First-principles data

Calculations on the aqueous cleavage of the Si-F bond of Si(SiH3)3-F (a cluster model of silicon after a halogen's etch) by HO2⁻ (keeping its O-O bond) (3 further explicit waters, etchant at 1 mol/L, associative path) with LC-ωPBE-D3(BJ)/SMD//B3LYP-D4 (remark: this method missed its lab check) yield a Gibbs energy change ΔG for forming the prereaction complex from the separated reactants at 25 °C of 17.5 kJ/mol, a Gibbs free energy of the first transition state (Si-O bond formation) relative to the separated reactants at 25 °C of 38.5 kJ/mol, a free energy of the adduct intermediate relative to the isolated reactants at 25 °C of -23.8 kJ/mol, a ΔG‡(TS2) with respect to the separated reactants for Si–F bond scission at 25 °C of 9.6 kJ/mol and a relative free energy of the product complex (PC) at 25 °C, with the sum of the isolated reactants set to zero of -17.4 kJ/mol.
Calculations on Ge–Te bond cleavage in GeH₂(OH)-TeGeH₃ (a cluster model of GeTe) by OH⁻ in aqueous solution (3 extra explicit H2O, [etchant] = 1 M, direct route, no adduct) with ωB97M-V/SMD//B3LYP-D4 (remark: this method missed its lab check) yield a Gibbs energy change ΔG for forming the prereaction complex from the separated reactants at 25 °C of 9.6 kJ/mol, an activation free energy with respect to the isolated reactants at 25 °C (Ge–O formation with Ge–Te scission) of 47.2 kJ/mol and a relative free energy of the product complex (PC) at 25 °C, with the sum of the isolated reactants set to zero of -27.5 kJ/mol.